{"formula": "MgAg2TiSe4", "sg": "I-4", "xc": "DFT-r2SCAN", "reciprocal of the direction-averaged inverse hole effective mass [m0]": 1.000, "G_VRH [GPa]": 10.85, "VRH-averaged elastic modulus E [GPa]": 30.43, "C11 [GPa]": 63.75, "C12 [GPa]": 46.24}
{"formula": "ordered MgSe0.5S0.5", "sg": "Pmc21", "xc": "HLE17", "reciprocal of the direction-averaged inverse hole effective mass [m0]": 1.224, "median photon energy of the optical transitions [eV]": 7.767}